Calculated properties

amorphous InGaZnO4 with 6.9 OH per nm², band of the O-H stretch of hydrogen-bonded OH bonded to Si (one mode per cell) at the reacting site after the step O-Si(SiCl3)Cl2* + H2O → O-Si(SiCl3)Cl(OH)* + HCl (earlier: Si2Cl6 binds at O-H and loses Cl as HCl; SiCl3 = trichlorosilyl), 1.2 nm² cell by DFT-PBEsol (remark: not checked against measurements; one small patch, and a learned potential made the glass; another conformer than in r2SCAN+rVV10; the product may have lower forms) => infrared intensity per cell for polarization perpendicular to the surface 400 km/mol
elemental ruthenium [P63/mmc], cleavage fracture on a (0001) plane decorated with Cd_Ru substitutional defects, 3.95 Cd per nm² or 1 per 4 primitive cells of the plane, neutral cell, cut between atomic planes 2.13 Å apart by r2SCAN+rVV10 on r2SCAN geometries (remark: not checked against measurements; r2SCAN probably overstates the clean faces' magnetism) => W_sep(with Cd) − W_sep(pure) per Cd atom for rigid cleavage -1.85 eV, critical stress σc for rigid cleavage, estimated at the r²SCAN peak-stress opening 34.7 GPa, peak traction change Δσ_max/σ_max,0 relative to the pure crystal (estimated at the r²SCAN peak opening) -17.4 %
forward step Co(CH3N(CH3)CH2CHN(CH3)CH3)* → Co* + CH3N(CH3)CH2CHN(CH3)CH3* on the mixed Co/Si-terminated CoSi2(110) surface by rev-vdW-DF2 (remark: this method puts whole depositions too far uphill) => reaction energy with each species adsorbed separately -0.55 eV
wurtzite AlN [P63mc], Ge on Al's site next to Ti on Al's site, charge -1, spin 1/2, about Cs symmetry, nucleus: N with 3 Al at 1.80 to 2.00 Å and 1 Ti at 1.88 Å, 1.88 Å from the atom with the most spin by DD-PBE0 on HSE06 geometries => ¹⁴N isotropic hyperfine coupling constant -4.01 MHz, nitrogen-14 anisotropic hyperfine parameter (A∥ − a)/2 -0.40 MHz, ¹⁴N NQCC 1.06 MHz, net spin within the atom's Voronoi cell -0.010 electrons
HCOOH(a) → CHOH(a) + O(a) on the Mo(110) surface with a preadsorbed oxygen density of 6.2 atoms/nm², 1.12 nm² cell by r2SCAN+rVV10//rev-vdW-DF2 (remark: the same calculation in rev-vdW-DF2 missed its lab check on clean surfaces' barriers; the barrier may be too high, as the path starts above the reactants' lowest state) => intrinsic activation energy of the surface step, from the adsorbed reactant 0.48 eV
reaction (Cp)* → cyclo[CCHCHCHCH]* + H* on Ir(211) precovered with 5.5 O per nm², 1.09 nm² cell by rev-vdW-DF2 (remark: not checked against measurements) => reaction energy with each species adsorbed separately 0.17 eV
thermal ALD of tungsten on W(110) with WCl6 as the precursor, followed by O2 and then H2, doses: 10 Pa for 2 s then 100 Pa for 10 s then 100 Pa for 10 s, with 5 s purges by a mean-field microkinetic model on r2SCAN+rVV10//rev-vdW-DF2 (worse than guessing on published processes) (remark: this model missed its lab check; saturation is unsure, as dense layers rebuild the surface; no growth of W, with solid W17O47 favoured; that may be false, as this functional puts deposition too far uphill) => net number of W atoms deposited per unit area per cycle at 100 °C 0.00 atoms/nm², net number of W atoms deposited per unit area per cycle at 200 °C 0.00 atoms/nm², net number of W atoms deposited per unit area per cycle at 300 °C 0.00 atoms/nm², net number of W atoms deposited per unit area per cycle at 400 °C 0.00 atoms/nm²
amorphous indium gallium oxide with an atomic In:Ga ratio of 1:5, O atom (bonded to 1 In and 2 Ga; 3.50 Å from the defect) at interstitial H (charge -1; as H on metal; nearest metals Ga at 1.5 Å, Ga at 3.0 Å, Ga at 3.0 Å, Ga at 3.2 Å and Ga at 3.3 Å) by HSE06 on r2SCAN geometries (remark: such values missed their lab check; a learned potential made the glass; usually not the lowest form at this charge) => nuclear quadrupole coupling constant C_Q of ¹⁷O 6.20 MHz